Calculated properties

Q: What does r2SCAN+rVV10 give for the reaction N-SiH2(NEt2)* + N2H4 → N-SiH2(NHNH2)* + HNEt2 (co-reactant's ligand exchange; following N-H* + SiH2(NEt2)2 → N-SiH2(NEt2)* + HNEt2; the grafted Si is bonded to one NH of the surface) on β-Si3N4(0001) with 6.0 NH2 and 6.0 NH per nm² (1.50 nm² cell)?
A: The highest occupied level of the slab (after the step, with any gaseous product gone, relative to vacuum) is -4.55 eV, the lowest unoccupied level of the slab (after the step, with any gaseous product gone, relative to vacuum) is -0.69 eV and the change in the cell's outward dipole (after the step, with any gaseous product gone, from the surface before the step) is -0.16 e Å.

Q: What does HSE06 on r2SCAN geometries give for an O atom (bonded to 2 In and 1 Ga; 2.32 Å from the defect) at interstitial H (charge +1; as a hydroxyl; nearest metals Ga at 2.4 Å, Zn at 2.6 Å, In at 2.7 Å, Ga at 3.2 Å and Zn at 3.3 Å) in InGaZnO<sub>4</sub> in a low-density amorphous state at 4.75 g/cm³ (remark: such values missed their lab check; a learned potential made the glass; includes a lasting rearrangement of the glass)?
A: The quadrupole coupling C_Q of ¹⁷O is 4.38 MHz.

Task: estimate the HSE06 on r2SCAN geometries result for an O atom (bonded to 1 In and 3 Zn; 3.63 Å from the defect) at an O vacancy (charge 0; the missing O was bonded to 1 In, 1 Ga and 2 Zn; nearest metals Zn at 1.8 Å, In at 1.9 Å, Zn at 1.9 Å, Ga at 2.5 Å and Zn at 3.4 Å) in amorphous mixed oxide of indium, gallium and zinc in the atomic proportions 1:1:2 (remark: such values missed their lab check; a learned potential made the glass).
Answer: quadrupole coupling C_Q of ¹⁷O 4.02 MHz

Task: estimate the PBEsol on HSE06 geometries result for C on O's site next to Si on Ga's site in β-Ga2O3 (C2/m) (charge 0, spin 1/2, on the Ga site with 4 O at a mean 1.84 Å and the O site with 3 Ga at a mean 1.87 Å, about C1 symmetry, nucleus: Ga with 3 O at 1.86 to 1.91 Å and 1 C at 1.89 Å, 1.89 Å from the atom with the most spin) (remark: the isotropic part lacks core polarization).
Answer: isotropic ⁶⁹Ga hyperfine coupling a -164 MHz and axial ⁶⁹Ga hyperfine coupling b (A∥ = a + 2b) 5.54 MHz

Task: estimate the PBEsol result for CdS (F-43m) (in tension along [111], other stresses relaxed) (remark: the same calculation in r2SCAN missed its lab check).
Answer: ideal tensile strength (first peak of the true stress) 11.0 GPa

Task: estimate the RPBE//rev-vdW-DF2 result for HCOOH(ad) → HCOO(ad) + H(ad) on Cp/Ir(211) (Cp precoverage 1.6 × 10¹⁴ cm⁻²) (lateral cell area: 1.82 nm²) (remark: any barrier to entering the layer is left out).
Answer: energy of the transition state relative to the gas-phase reactant -0.24 eV

Task: estimate the harmonic transition-state theory on RPBE//rev-vdW-DF2 result for adsorbed Si<sub>2</sub>H<sub>6</sub> → adsorbed SiH<sub>3</sub>SiH<sub>2</sub> + adsorbed H on Rh(111) bearing 2.5 Me-amd ligands per nm² (1.57 nm² cell, Me-amd: N,N'-dimethylacetamidinate) (remark: it may split as it lands; the saddle has no imaginary mode on a rigid slab; the saddle is mainly another motion than the bond's breaking; further bonds break past the saddle; the reactant is unbound in this method, so this means little).
Answer: log10 of the forward rate constant in s⁻¹ (200 °C) 3.2, log10 of the forward rate constant in s⁻¹ (300 °C) 4.6 and log10 of the forward rate constant in s⁻¹ (400 °C) 5.6

Q: What does r²SCAN give for He at an interstitial site (He<sub>i</sub>) in MgO (at the energy minimum of the migration path) (remark: not checked against measurements)?
A: The relaxation volume (charge 0) is 6.6 Å³.

Q: What does CCSD(T)//ωB97X-D3(BJ) give for the gas-phase ion-pair formation e⁻ + Sb(SMe)3 → Sb(SMe)2⁺ + SMe⁻ + e⁻ (remark: not checked against measurements)?
A: The thermochemical threshold energy at 0 K is 7.44 eV.

Q: What does LAK on r2SCAN geometries give for an O atom (bonded to 1 In and 3 Zn; 3.18 Å from the defect) at an O vacancy (charge +2; the missing O was bonded to 2 In and 2 Zn; nearest metals In at 2.2 Å, Zn at 2.2 Å, In at 2.3 Å, Zn at 2.8 Å and Zn at 3.4 Å) in amorphous InZnO_x (In/Zn = 1/2) (remark: such values missed their lab check; a learned potential made the glass; the sign means little, as η is near 1)?
A: The quadrupole coupling C_Q of ¹⁷O is 2.09 MHz.

Task: estimate the RPBE//r2SCAN+rVV10 result for a neutral Bi atom on As's site in clean (2×2)-reconstructed GaAs(111)B surface (lateral cell area of 1.66 nm²) (remark: r2SCAN+rVV10 missed its lab check).
Answer: segregation energy from the fifth atomic layer to an adatom's place (negative if favourable) -1.26 eV, segregation energy from the fifth atomic layer to the top atomic layer (a site that bears an adatom) (negative if favourable) -0.27 eV, segregation energy from the fifth atomic layer to the top atomic layer (a threefold site) (negative if favourable) -0.58 eV and segregation energy from the fifth atomic layer to the third atomic layer (negative if favourable) -0.07 eV

Q: What does DD-PBE0 on HSE06 geometries give for the Ta–Mg complex (TaHf–MgHf) in polar orthorhombic HfO<sub>2</sub> (Pca2<sub>1</sub>) (charge -2, spin 1/2, about C1 symmetry, nucleus: Mg with 6 O at 2.12 to 2.30 Å, part of the defect, 3.65 Å from the atom with the most spin) (remark: the electron may be partly the host's own)?
A: The quadrupole coupling eQVzz/h of ²⁵Mg is -5.35 MHz and the net spin on the atom (in its Voronoi cell) is 0.000 electrons.

Q: What does binary-encounter-Bethe (BEB) theory on G0W0 levels//ωB97X-D3(BJ) give for gaseous InF(NH2) (name: amidofluoroindium) (remark: not checked against measurements)?
A: The total electron-impact ionization cross section at 10 eV is 0.0963 Å², the total electron-impact ionization cross section at 12 eV is 0.452 Å², the total electron-impact ionization cross section at 15 eV is 1.26 Å², the total electron-impact ionization cross section at 20 eV is 2.85 Å², the total electron-impact ionization cross section at 30 eV is 5.14 Å² and the total electron-impact ionization cross section at 50 eV is 7.49 Å².

Q: What does PBEsol ΔSCF on r2SCAN+rVV10 geometries give for a C atom (in C6O5W; bonded to O and W; C-O 1.18 Å, C-W 1.99 Å; one of 3 alike) of reacted W(CO)6 (split into C6O5W (on Si and Ti) and O (on Si and Ti)) on TiSi<sub>2</sub>(001) (Strukturbericht C54, clean surface) (at a coverage of 0.64/nm²) (remark: its lab check passed, but had no case like this; the thin slab distorts; the surface is metastable, as it has a lower form; other products may be lower)?
A: The core-level C 1s binding energy (from the Fermi level, calibrated to one measured line) is 286.03 eV.

Task: estimate the r2SCAN with a full core hole result for a random O atom in amorphous mixed oxide of indium, gallium and zinc in the atomic proportions 2:1:2 (defectless) (remark: such values missed their lab check; a learned potential made the glass).
Answer: centroid of the O K-edge absorption (over 528 to 548 eV, with 1 eV broadening, calibrated to ZnO's measured peak, mean over the 3 sites where it's bonded to 2 In and 2 Ga) 538.45 eV, centroid of the O K-edge absorption (over 528 to 548 eV, with 1 eV broadening, calibrated to ZnO's measured peak, mean over the 5 sites where it's bonded to 2 In, 1 Ga and 1 Zn) 538.50 eV, centroid of the O K-edge absorption (over 528 to 548 eV, with 1 eV broadening, calibrated to ZnO's measured peak, mean over the 8 sites where it's bonded to 2 In and 2 Zn) 538.38 eV, centroid of the O K-edge absorption (over 528 to 548 eV, with 1 eV broadening, calibrated to ZnO's measured peak, mean over the 7 sites where it's bonded to 3 In and 1 Zn) 538.27 eV, centroid of the O K-edge absorption (over 528 to 548 eV, with 1 eV broadening, calibrated to ZnO's measured peak, mean over the 6 sites where it's bonded to 1 In, 1 Ga and 1 Zn) 538.48 eV and centroid of the O K-edge absorption (over 528 to 548 eV, with 1 eV broadening, calibrated to ZnO's measured peak, mean over the 3 sites where it's bonded to 1 In, 1 Ga and 2 Zn) 538.60 eV

Task: estimate the rev-vdW-DF2 result for the band of the antisymmetric Ti-N stretch of N bonded to Hf and five Ti (one mode per cell) at the reacting site after the step HfCl4 → HfCl3* + Cl* on bare TiN(100) (1.2 nm² cell) (remark: such values missed their lab check in r2SCAN+rVV10; the product may have lower forms).
Answer: harmonic wavenumber 483 cm-1

Task: estimate the r2SCAN+rVV10 result for a gain peak (mostly the B-O stretch of OH bonded to B) in the infrared difference spectrum (after less before, reacting groups only, field normal to the surface, 20 cm-1 line width) of the step B-O-H* + Hf(NMe2)4 → B-O-Hf(NMe2)3* + HNMe2 (earlier: BCl3 binds at O-H and loses Cl as HCl, then H2O replaces the grafted group's Cl with OH, releasing HCl (twice)) on (101)-oriented alpha-cristobalite SiO<sub>2</sub> with 4.9 Q3 Si-OH surface sites per nm² (A<sub>cell</sub> = 1.6 nm²) (remark: not checked against measurements; the product may have lower forms).
Answer: infrared intensity gained (per cell, as that of one line of the same height) 80 km/mol

Q: What does LC-ωPBE-D3(BJ)/SMD//B3LYP-D4 give for the aqueous cleavage of the Si-Si bond of SiH-Si at a corner of a ten-atom cage cut from silicon and capped with H, as on a (111) face (a cluster model of silicon) by HF2⁻ with NH4⁺ (3 further explicit waters, etchant at 1 mol/L, its parts already together, associative path) (remark: this method missed its lab check)?
A: The Gibbs energy of the reactant complex relative to the separated reactants (25 °C) is 24.6 kJ/mol, the Gibbs energy of the first transition state relative to the separated reactants (Si-F forms and 2 H transfers, 25 °C) is 81.1 kJ/mol, the Gibbs energy of the first intermediate relative to the separated reactants (adduct, 25 °C) is 77.1 kJ/mol, the Gibbs energy of the second intermediate relative to the separated reactants (with the bond broken and a new group on the center, 25 °C) is 122.4 kJ/mol, the Gibbs energy of the third transition state relative to the separated reactants (2 H transfers, 25 °C) is 127.8 kJ/mol and the Gibbs energy of the product complex relative to the separated reactants (25 °C) is -21.0 kJ/mol.

Task: estimate the LAK on r2SCAN geometries result for an O atom (bonded to 2 In and 2 Zn; 3.13 Å from the defect) at an O vacancy holding one H (charge +1; as H on metal; the missing O was bonded to 4 In; nearest metals In at 2.0 Å, In at 2.4 Å, In at 2.4 Å, In at 2.9 Å and In at 3.4 Å) in amorphous In-Zn oxide (In:Zn = 5:1) (remark: such values missed their lab check; a learned potential made the glass).
Answer: quadrupole coupling C_Q of ¹⁷O -2.01 MHz

Q: What does collision-limit rate theory on CCSD(T)//ωB97X-D3(BJ) give for the ligand redistribution Ti(CH<sub>3</sub>)<sub>2</sub>F<sub>2</sub>(g) + Al(CH<sub>3</sub>)<sub>3</sub>(g) → Ti(CH<sub>3</sub>)<sub>3</sub>F(g) + Al(CH<sub>3</sub>)<sub>2</sub>F(g) (remark: not checked against measurements; no saddle was found, and the real rate may be far lower)?
A: The log10 of an upper bound on the rate constant in cm³ molecule⁻¹ s⁻¹ (100 °C, high-pressure limit) is -10.9, the log10 of an upper bound on the rate constant in cm³ molecule⁻¹ s⁻¹ (200 °C, high-pressure limit) is -10.4, the log10 of an upper bound on the rate constant in cm³ molecule⁻¹ s⁻¹ (300 °C, high-pressure limit) is -10.1 and the log10 of an upper bound on the rate constant in cm³ molecule⁻¹ s⁻¹ (400 °C, high-pressure limit) is -9.9.

Task: estimate the optB88-vdW//rev-vdW-DF2 result for the reaction Ni(Me-amd)2(g) + 3 Al(CH3)3(g) → NiAl(s) + 2 Al(Me-amd)(CH3)2(g) + 5 CH3(g) (Me-amd: N,N'-dimethylacetamidinate) (remark: this method missed its lab check, putting depositions too far uphill).
Answer: electronic reaction energy 3.66 eV, reaction free energy with each gas at 1 bar (200 °C) 1.49 eV, reaction free energy with each gas at 1 bar (300 °C) 1.11 eV and reaction free energy with each gas at 1 bar (400 °C) 0.74 eV

Q: What does r²SCAN give for O_i in a-In-Ga-O (In:Ga = 3:1) (site hosting a peroxide anion at net defect charge 0, cation–O distances 2.07 Å (Ga), 2.25 and 2.61 Å (both In) for one atom, 2.05 and 2.19 Å (both In) for the other) (remark: a learned potential made the glass; not checked against measurements, and a related check on crystals missed; the RPA puts such levels lower in energy; one site in one model; includes a lasting rearrangement of the glass)?
A: The transition level below conduction band (0/-2) is 0.52 eV.

Q: What does HISS + transition-state theory with a kT/h prefactor give for a regular Si-O bond near the interface of SiO<sub>2</sub> on GaN(1-100) (1.3 Å into the amorphous SiO2 from interface 1, total charge 0, reaction: among the atoms of Si-O + a free H atom, a step that forms O-H) (remark: one path at one site in one model; a more direct path may be much lower; not checked against measurements)?
A: The log10 of the zero-point-corrected forward rate per second (at 125 °C) is -4.8 and the log10 of the zero-point-corrected forward rate per second (at 400 °C) is 2.7.

Q: What does rev-vdW-DF2 give for the Rh_Ru defect 0.2 Å beneath the CsCl-type RuSi(110) surface with mixed Ru/Si termination?
A: The height of Rh above the clean surface's top atoms is -0.17 Å, the displacement of Rh from the lattice site is 0.00 Å, the distance from Rh to the nearest Si is 2.46 Å, the distance from Rh to the nearest Ru is 2.89 Å, the Bader charge of Rh is -0.70 e and the largest displacement of a host atom is 0.03 Å.

Q: What does r²SCAN give for a Ga-on-Rh substitution (GaRh) in RhAl (Pm-3m) (chemical-potential range limited by precipitation of the pure elements or by vacancies forming spontaneously, without other compounds as competing phases) (remark: not checked against measurements)?
A: The solution energy (Rh-rich, Ga from bulk Ga) is 3.19 eV and the solution energy (Al-rich, Ga from bulk Ga) is 1.41 eV.

Q: What does r2SCAN+rVV10 give for HfO<sub>2</sub>:Y (Pca2₁, 6.25% cation-site substitution, 1.56% of O sites vacant for charge balance) ((001) layer under equibiaxial strain of -1%, one Hf<sub>30</sub>Y<sub>2</sub>O<sub>63</sub> special quasi-random cell, domain-wall-free switching through Pbcm with oxygen displaced across the cation layers) (remark: not checked against measurements)?
A: The switching barrier is 163.5 meV per formula unit, the energy of the reversed state relative to the start, with the dopants left in place is 2.9 meV per formula unit and the spontaneous polarization (half the charge switched along c) is 67.0 μC/cm².

Task: estimate the TASK on r2SCAN geometries result for Mg-doped GaP (F-43m, 6.25% of Ga sites substituted, 1.5×10²¹ cm⁻³) (without spin-orbit coupling, periodic arrangement of neutral dopant atoms, undoped bulk r2SCAN cell dimensions) (remark: not checked against measurements).
Answer: energy of the conduction valley at L relative to the band edge (undoped host) 0.239 eV, change on doping in the energy of the conduction valley at L relative to the band edge -0.053 eV, energy of the conduction valley at Γ relative to the band edge (undoped host) 0.808 eV and change on doping in the energy of the conduction valley at Γ relative to the band edge -0.012 eV

Q: What does optB88-vdW//rev-vdW-DF2 give for the reaction Ru(C6H6)(tmm)* → Ru(CH2C(CH)CH2)(C6H6)* + H* on Ru(0001) precovered with 7.5 CO per nm² (1.59 nm² cell, tmm: trimethylenemethane) (remark: the same calculation in rev-vdW-DF2 missed its lab check on clean surfaces' barriers; any barrier to entering the layer is left out)?
A: The energy of the transition state relative to the gas-phase reactant is -1.27 eV.

Task: estimate the transition-state theory with Eckart tunneling on PBE0-D3(BJ)//ωB97X-D3(BJ) result for the abstraction reaction Ta(CH<sub>3</sub>O)<sub>5</sub> + NH<sub>2</sub> → Ta(CH<sub>3</sub>O)<sub>4</sub>(HCHO) + NH<sub>3</sub> in the gas phase (remark: not checked against measurements; overstated, as the saddle lies below the reactants).
Answer: log10 of the rate constant in cm³ molecule⁻¹ s⁻¹ (100 °C, high-pressure limit) -9.6, log10 of the rate constant in cm³ molecule⁻¹ s⁻¹ (200 °C, high-pressure limit) -10.3, log10 of the rate constant in cm³ molecule⁻¹ s⁻¹ (300 °C, high-pressure limit) -10.9 and log10 of the rate constant in cm³ molecule⁻¹ s⁻¹ (400 °C, high-pressure limit) -11.3

Task: estimate the rev-vdW-DF2 result for CH<sub>3</sub>C(CH<sub>3</sub>)NCHCH<sub>2</sub> on Al-terminated Ni<sub>2</sub>Al<sub>3</sub>(10-11).
Answer: shortest bond from adsorbate C to surface Al 2.09 Å, shortest bond from adsorbate N to surface Al 2.03 Å, longest C-C bond length within the adsorbate 1.53 Å and longest C-N bond length within the adsorbate 1.49 Å

Task: estimate the DD-r2SCAN result for Ag on In's site in bixbyite In2O3 (Ia-3) (on the In site with 6 O neighbours at a mean 2.18 Å, net spin 1 μB at charge +1 and 0 μB at charge 0, in a metastable form at charge 0) (remark: a lower electronic state was found; such barriers missed their lab check, and real ones can be far lower).
Answer: Marcus capture barrier (electron capture at charge +1) 0.36 eV

Q: What does ωB97M-V//r2SCAN+rVV10 give for the reaction O-H* + In(acac)3 → O-In(acac)2* + Hacac (first ligand exchange) on hydroxylated wurtzite ZnO(0001) surface with a bridging OH density of 5.6 nm⁻² (lateral cell area of 1.08 nm²) (remark: not checked against measurements; a bond of the adsorbed molecule has already changed; the polar slab has an unscreened field)?
A: The adsorption energy before reaction (negative if bound) is -2.83 eV.